{"formula": "amorphous In-Ga-Zn oxide (In:Ga:Zn = 1:1:4)", "case": "O atom (bonded to 2 In and 2 Zn; 3.32 Å from the defect) at interstitial H (charge -1; as H on metal; nearest metals Zn at 1.7 Å, Zn at 1.8 Å, Zn at 2.2 Å, Zn at 2.7 Å and Zn at 2.9 Å)", "xc": "r²SCAN", "remark": "not checked against measurements; a learned potential made the glass; usually not the lowest form at this charge; without the cell's charged background, about 0.2 eV higher per unit of positive charge; with the core hole its sign may differ", "O 1s BE shift (initial state only) vs. mean O BE of the defect-free film [eV]": 0.55, "change in the atom's initial-state O 1s binding energy on introducing the defect [eV]": 0.10}
{"formula": "amorphous InGaZnO₄ (a-InGaZnO₄)", "case": "O atom (bonded to 1 In, 2 Ga and 1 Zn; 3.54 Å from the defect) at interstitial H (charge +1; as a hydroxyl; nearest metals Ga at 2.3 Å, Ga at 2.4 Å, Zn at 2.6 Å, Zn at 2.6 Å and Ga at 2.9 Å)", "xc": "r²SCAN", "remark": "not checked against measurements; a learned potential made the glass; without the cell's charged background, about 0.2 eV higher per unit of positive charge; with the core hole its sign may differ", "O 1s BE shift (initial state only) vs. mean O BE of the defect-free film [eV]": 0.49, "change in the atom's initial-state O 1s binding energy on introducing the defect [eV]": 0.13}
{"formula": "amorphous multicomponent oxide with In, Ga and Zn cations in a mole ratio of 2:1:1", "case": "O atom (bonded to 2 In and 1 Ga; 3.13 Å from the defect) at an O vacancy (charge 0; the missing O was bonded to 1 In, 1 Ga and 1 Zn; nearest metals Ga at 1.5 Å, In at 1.7 Å, Zn at 2.0 Å, Ga at 3.1 Å and Zn at 3.5 Å)", "xc": "r²SCAN", "remark": "not checked against measurements; a learned potential made the glass; with the core hole its sign may differ", "O 1s BE shift (initial state only) vs. mean O BE of the defect-free film [eV]": -0.58, "change in the atom's initial-state O 1s binding energy on introducing the defect [eV]": -0.05}
{"formula": "amorphous multicomponent oxide with In, Ga and Zn cations in a mole ratio of 3:1:2", "case": "O atom (bonded to 2 In and 1 Zn; 3.84 Å from the defect) at interstitial H (charge -1; as H on metal; nearest metals Zn at 1.8 Å, In at 1.8 Å, Ga at 2.3 Å, Zn at 2.6 Å and In at 3.5 Å)", "xc": "r²SCAN", "remark": "not checked against measurements; a learned potential made the glass; usually not the lowest form at this charge; without the cell's charged background, about 0.2 eV higher per unit of positive charge; with the core hole its sign may differ", "O 1s BE shift (initial state only) vs. mean O BE of the defect-free film [eV]": -0.82, "change in the atom's initial-state O 1s binding energy on introducing the defect [eV]": 0.11}
{"formula": "amorphous In2O3", "case": "O atom (bonded to 3 In; 3.10 Å from the defect) (the lower in shift of 2 such) at an O vacancy holding one H (charge +1; as H on metal; the missing O was bonded to 3 In; nearest metals In at 2.1 Å, In at 2.3 Å, In at 3.1 Å, In at 3.7 Å and In at 3.9 Å)", "xc": "r²SCAN", "remark": "not checked against measurements; a learned potential made the glass; includes a lasting rearrangement of the glass; without the cell's charged background, about 0.2 eV higher per unit of positive charge; with the core hole its sign may differ", "O 1s BE shift (initial state only) vs. mean O BE of the defect-free film [eV]": -0.61, "change in the atom's initial-state O 1s binding energy on introducing the defect [eV]": -0.06}
{"formula": "amorphous multicomponent oxide with In, Ga and Zn cations in a mole ratio of 1:3:6", "case": "O atom (bonded to 1 Ga and 3 Zn; 2.96 Å from the defect) at an O vacancy holding one H (charge -1; as H on metal; the missing O was bonded to 1 Ga and 3 Zn; nearest metals Ga at 1.8 Å, Zn at 1.9 Å, Zn at 2.2 Å, Zn at 2.6 Å and Zn at 3.3 Å)", "xc": "r²SCAN", "remark": "not checked against measurements; a learned potential made the glass; metals trap two of the electrons, and in HSE06 such forms are almost never as stable as charge +1; without the cell's charged background, about 0.2 eV higher per unit of positive charge; with the core hole its sign may differ", "O 1s BE shift (initial state only) vs. mean O BE of the defect-free film [eV]": 0.52, "change in the atom's initial-state O 1s binding energy on introducing the defect [eV]": 0.33}
{"formula": "amorphous multicomponent oxide with In, Ga and Zn cations in a mole ratio of 4:2:3", "case": "O atom (neighbours In at 2.10 Å (which has 5 O), In at 2.18 Å (5 O), In at 2.18 Å (5 O), In at 2.52 Å (6 O); 2.43 Å from the defect) at an O vacancy holding two H (charge 0; as two H on metals; the missing O was bonded to 3 In; nearest metals In at 1.9 Å, In at 2.2 Å, In at 2.3 Å, Zn at 2.9 Å and Zn at 3.2 Å)", "xc": "r²SCAN", "remark": "not checked against measurements; a learned potential made the glass; with the core hole its sign may differ", "O 1s BE shift (initial state only) vs. mean O BE of the defect-free film [eV]": -0.43, "change in the atom's initial-state O 1s binding energy on introducing the defect [eV]": 0.28}
{"formula": "amorphous multicomponent oxide with In, Ga and Zn cations in a mole ratio of 1:1:2", "case": "O atom (bonded to 1 Ga and 3 Zn; 2.72 Å from the defect) at an O vacancy (charge +2; the missing O was bonded to 2 In and 2 Zn; nearest metals Zn at 1.7 Å, In at 2.6 Å, Ga at 3.0 Å, Zn at 3.1 Å and Zn at 3.2 Å)", "xc": "r²SCAN", "remark": "not checked against measurements; a learned potential made the glass; includes a lasting rearrangement of the glass; without the cell's charged background, about 0.2 eV higher per unit of positive charge; with the core hole its sign may differ", "O 1s BE shift (initial state only) vs. mean O BE of the defect-free film [eV]": 0.48, "change in the atom's initial-state O 1s binding energy on introducing the defect [eV]": 0.09}
{"formula": "amorphous In-Ga-Zn oxide (In:Ga:Zn = 3:1:1)", "case": "O atom (bonded to 2 In and 2 Ga; 2.96 Å from the defect) at interstitial H (charge -1; as a hydroxyl; nearest metals Ga at 2.5 Å, In at 2.7 Å, In at 3.0 Å, In at 3.0 Å and In at 3.3 Å)", "xc": "r²SCAN", "remark": "not checked against measurements; a learned potential made the glass; it may ionize in a larger cell; metals trap two of the electrons, and in HSE06 such forms are almost never as stable as charge +1; includes a lasting rearrangement of the glass; without the cell's charged background, about 0.2 eV higher per unit of positive charge; with the core hole its sign may differ", "O 1s BE shift (initial state only) vs. mean O BE of the defect-free film [eV]": 0.18, "change in the atom's initial-state O 1s binding energy on introducing the defect [eV]": 0.07}
{"formula": "amorphous multicomponent oxide with In, Ga and Zn cations in a mole ratio of 10:1:1", "case": "O atom (bonded to 4 In; 3.53 Å from the defect) at interstitial H (charge +1; as a hydroxyl; nearest metals In at 2.5 Å, In at 2.6 Å, In at 2.8 Å, In at 2.9 Å and In at 2.9 Å)", "xc": "r²SCAN", "remark": "not checked against measurements; a learned potential made the glass; the structure isn't a minimum in HSE06; includes a lasting rearrangement of the glass; without the cell's charged background, about 0.2 eV higher per unit of positive charge; with the core hole its sign may differ", "O 1s BE shift (initial state only) vs. mean O BE of the defect-free film [eV]": 0.08, "change in the atom's initial-state O 1s binding energy on introducing the defect [eV]": -0.19}